First-principles data

* SnHfO4 (Cmmm), N_{O} defect (next to 2 Hf and 1 Sn), 25% N doping, -0.8% biaxial strain in the (010) plane ({110} in the parent tetragonal cell): PW91 net spin moment of the cell 1 μB, largest spin moment on one atom 0.544 μB